DFT results

| Formula | Space group | Case | Method | Remark | Result |
|---|---|---|---|---|---|
| monoclinic ZrO2 | P21/c | Fe_i | HSE06 hybrid DFT | - | closest iron–oxygen distance, charge state +4 1.77 angstrom; closest iron–oxygen distance, charge state +3 1.81 angstrom; closest iron–oxygen distance, charge state +2 1.94 angstrom; closest iron–oxygen distance, charge state +1 1.99 angstrom; closest iron–oxygen distance, charge state 0 1.96 angstrom; closest iron–oxygen distance, charge state -1 1.94 angstrom |
| clean GaAs(110) | - | neutral In atom on Ga's site, 1.35 nm² cell | HSE06-D3(BJ)//r²SCAN+rVV10 | r2SCAN+rVV10 missed its lab check | ΔE_seg(L6→L1, the top layer), negative for favourable segregation -0.20 eV; 6th-to-2nd-layer segregation energy, negative when segregation is favoured -0.09 eV; segregation energy from the sixth atomic layer to the third atomic layer, negative if favourable -0.02 eV; segregation energy from the sixth to the fourth atomic layer, negative if favourable 0.00 eV |
| Mo(NMe2)4 adsorbed on amorphous SiO2 with 2.1 OSiMe3 and 2.1 OH per nm² | - | coverage 0.69 per nm², intact | r²SCAN+rVV10 | one small patch, and a learned potential made the glass; the surface is metastable, as it has a lower form | deformation energy of the surface 0.08 eV; E_def(adsorbate) 0.03 eV; interaction energy (E_int) of the distorted fragments, adsorbate and surface -0.82 eV; ΔE_c,nl on adsorption (nonlocal dispersion term) -0.56 eV |
| gas-phase ion-pair formation e⁻ + Ru(C2Me2)(CO)3 → Ru(CO)3⁻ + MeC≡CMe⁺ + e⁻ | - | C2Me2: 2-butyne | B2GP-PLYP-D3(BJ)//ωB97X-D3(BJ) | not checked against measurements | thermodynamic threshold energy at 0 K 9.39 eV |
| 2H-WSe2 (P63/mmc) substitutionally doped with vanadium to 3.2×10²⁰ cm⁻³ (2% of the tungsten sites) | - | non-SOC calculation, bulk layered phase, ordered array of charge-neutral dopants, undoped lattice constants from r2SCAN+rVV10 | TASK on r²SCAN+rVV10 geometries | the same calculation in HSE06 missed its lab check; the sampled k-points may miss some valleys | Drude effective mass of the pure host with as many valence-band holes on a homogeneous negative background 0.820 m0; unscreened Drude plasma frequency of the pure host with equivalent jellium-compensated hole doping 0.736 eV |
| interstitial H in the SiO2/Si(111) interface region | - | 0.1 Å into the amorphous SiO2 from interface 2, bonded to 2 Si at charge +1, bonded to 1 Si at charge -1, Fermi level at the VBM of Si, against H2 molecules | HSE06 hybrid DFT | one site in one model; not checked against measurements | formation energy (q = +1) 0.53 eV; formation energy (q = 0) 1.47 eV; formation energy (q = -1) 2.33 eV |
| OsO2 | Pa-3 | r²SCAN geometry | HSE06 + Boltzmann transport with a constant mean free path | the same calculation in r2SCAN missed its lab check | apparent carrier concentration from the magnitude of the mean Hall coefficient at 295 K 0.882 ×10²² cm⁻³; ratio of Hall mobility to mean free path (in nm) at 295 K 4.30 cm²/(V s) |
| PtSi | Pnma | oxygen displaced off-center from the platinum lattice site | RPBE + defect scattering theory | not checked against measurements; the crystal distorts easily, so it may depend on the cell | average residual resistivity per at.% over crystal directions, dilute limit 36.2 μΩ cm per at.% |
| electron-impact cracking of RuCl3(OH) gas to RuCl3⁺ + OH + 2e⁻ | - | - | B2GP-PLYP-D3(BJ)//ωB97X-D3(BJ) | not checked against measurements | thermodynamic threshold energy at 0 K 12.06 eV |
| clean RuAl(110) surface | - | surface Al atom (bonded to 6 Ru and 4 Al, and to Br of the adsorbate; 0.1 Å below the adsorbate-free surface's top heavy atom; one of 2 alike) beside reacted SiBr4 (split into BrSi (on Ru), 2 × Br (on Al and Ru) and Br (on Ru)), coverage = 1.00/nm2 | r²SCAN ΔSCF on r²SCAN+rVV10 geometries | its lab check passed, but had no case like this; other products may be lower | Al 2p3/2 chemical shift referenced to the substrate's own Al 2p3/2 line 0.71 eV; initial-state contribution to the Al 2p3/2 core-level shift relative to the substrate peak 0.86 eV; core-hole screening contribution to the Al 2p3/2 BE shift relative to the substrate signal -0.15 eV |
| 4H-SiC | - | Ni_Si, 4H polytype, charge 0, spin 1, on the hexagonal site of Si, about Cs symmetry, nucleus: C with 4 Si at 1.88 to 1.89 Å, 4.75 Å from the atom with the most spin | HSE06 hybrid DFT | - | ¹³C Fermi contact term a 5.34 MHz; ¹³C anisotropic hyperfine parameter b (A∥ = a + 2b) 1.16 MHz; site spin magnetisation (Voronoi-cell integration) 0.020 electrons; spin-up minus spin-down s occupation in the atom's PAW sphere 0.002 electrons; p-projected spin magnetization within the atom's PAW sphere 0.011 electrons |
| alpha-Al2O3 | R-3c | interstitial Li, charge +1, no free-carrier scattering, 1e20 defects/cm³ | PBEsol (partly with r²SCAN force constants) + T-matrix and Boltzmann transport | the same calculation in r2SCAN missed its lab check on dopants that give free carriers; the defect's scattering is probably a little low | average phonon-defect scattering rate at 2 THz due to force-constant changes only 0.11 ns⁻¹; average phonon-defect scattering rate at 3 THz due to force-constant changes only 0.56 ns⁻¹; average phonon-defect scattering rate at 4 THz due to force-constant changes only 1.9 ns⁻¹; average phonon-defect scattering rate at 6 THz due to force-constant changes only 18 ns⁻¹; average phonon-defect scattering rate at 8 THz due to force-constant changes only 65 ns⁻¹; average phonon-defect scattering rate at 12 THz due to force-constant changes only 110 ns⁻¹ |
| Ir(111) surface with a 1/4 ML (2×2) oxygen overlayer in fcc hollow sites | - | intact adsorbed GaEt3, coverage = 0.98/nm2 | r²SCAN on r²SCAN+rVV10 geometries | at best metastable, as a reacted form is lower | work function Φ of the adsorbate/substrate system 4.89 eV |
| amorphous Si3N4 with 4.3 NH2 and 4.3 NH per nm² | - | AlCl3 adsorbed, 1.16 nm² cell | transition-state theory on ωB97M-V//r²SCAN+rVV10 | not checked against measurements; one patch of a glass that a learned potential made; the slab has a lower form | Arrhenius desorption activation energy of the intact molecule at 250 °C 2.44 eV; log10(k_des/s⁻¹) for molecular desorption at 150 °C -12.1; log10(k_des/s⁻¹) for molecular desorption at 250 °C -6.5; log10(k_des/s⁻¹) for molecular desorption at 350 °C -2.7; log10(k_des/s⁻¹) for molecular desorption at 450 °C 0.0 |
| [In(OH)2(H2O)4]⁺(aq) → [In(OH)2(H2O)3]⁺(aq) step (octahedral → TBP, both in the singlet state) | - | equation balanced using liquid H2O | ωB97M-V/SMD//B3LYP-D4 with no outer waters | not checked against measurements | standard-state Gibbs free energy change (25 °C) 12.0 kJ/mol |
| zinc-blende GaAs | F-43m | vacancy of As next to interstitial H, charge +1, spin 1/2, about Cs symmetry, nucleus: Ga with 3 As at 2.46 to 2.48 Å and 1 H at 2.79 Å, with the most spin | DD-PBE0 on HSE06 geometries | this charge is never the stable one | site spin magnetisation (Voronoi-cell integration) 0.318 electrons |
| reaction of the F⁻ anion with Si(OH)3–OSiH3 (model compound for SiO2) that cleaves the Si–O linkage in water | - | 3 additional explicit water molecules, 1 M etchant, associative mechanism | PBE0-D3(BJ)/SMD//B3LYP-D4 | this method missed its lab check | overall free-energy barrier ΔG‡ (25 °C, largest climb from the reactants or any earlier minimum) 58.0 kJ/mol; per-bond log10 TST rate (rate in s⁻¹) for 1 M etchant at T = 25 °C 2.6 |
| Si0.5Ge0.5(100) with Si–OH and Ge–H on every dimer, alternating sides along the dimer row | - | O atom (in O2; bonded to O, and to Si of the surface; one of 2 alike) of reacted O2 (inserted into a surface Si-Si bond), coverage = 0.82/nm2 | r²SCAN on r²SCAN+rVV10 geometries | one random arrangement of the alloy; other products may be lower | ground-state partial charge on O from Bader analysis -0.85 e; initial-state O 1s CLS range over like atoms (max − min) 0.21 eV |
| Al7ScN8 | Cm | Be_Al, chemically ordered alloy, 2a site, 4 N neighbors, mean bond length 1.91 Å | HSE06 hybrid DFT | the carriers may be the host's own; a charge may not be stable; the host's gap may be too narrow; not checked against measurements | (+/0) donor level above the valence band 0.55 eV; donor ionization energy (+/0) 4.82 eV |
| pristine Ru(0001) | - | surface Ru atom (bonded to 9 Ru, and to Si of the adsorbate; 0.1 Å below the adsorbate-free surface's top heavy atom) beside reacted Si2Cl6 (split into ClSi (on Ru), 3 × Cl (on Ru) and Cl2Si (on Ru)), coverage = 0.99/nm2 | r²SCAN ΔSCF on r²SCAN+rVV10 geometries | its lab check passed, but had no case like this; other products may be lower | Ru 3d5/2 BE (vs. E_F, one-point calibration to experiment) 279.60 eV; Ru 3d5/2 chemical shift referenced to the substrate's own Ru 3d5/2 line -0.40 eV; initial-state contribution to the Ru 3d5/2 core-level shift relative to the substrate peak -0.44 eV; core-hole screening contribution to the Ru 3d5/2 BE shift relative to the substrate signal 0.04 eV |
| gas-phase negative ion formation via e⁻ + SiH2(CF3) → SiH(CF3)⁻ + H | - | - | PBE0-D3(BJ)//ωB97X-D3(BJ) | not checked against measurements | thermodynamic threshold energy at 0 K 1.05 eV |
| O vacancy near the interface of amorphous Al2O3 on cubic bixbyite In2O3(001) | - | 0.0 Å into the amorphous Al2O3 from interface 2, total charge 0, reaction: the O vacancy + H2 → 2 H on its cations | RPBE | one path at one site in one model; not checked against measurements | E_IS relative to neutral site + H2(g) 1.75 eV; apparent activation energy relative to the separated neutral site and gas-phase H2 2.08 eV; E_FS relative to neutral site + H2(g) 1.43 eV |
| a 4-atom W cluster on Cu(111) | - | lowest form found, unreacted with the surface | RPBE | the same calculation in r2SCAN+rVV10 missed its lab check; rests on an intact structure that is metastable against reacting with the surface | energy per atom to break the cluster up completely into isolated adatoms on the surface 2.49 eV; binding energy of one atom to the rest of the adsorbed cluster, relative to an isolated adatom (positive if bound) 3.06 eV; formation energy per metal atom (reference: bulk metal) 2.54 eV; cohesive energy per atom of the adsorbed cluster, including its bonding to the surface, vs. free atoms (positive = bound) 5.11 eV; E_frag (2 + 2 atoms, fragments adsorbed) 3.61 eV |
| the gas-phase dissociative electron attachment e⁻ + Zn(NCO)2 → Zn(NCO)⁻ + NCO | - | - | CCSD(T)//ωB97X-D3(BJ) | not checked against measurements | thermodynamic threshold energy at 0 K 2.31 eV |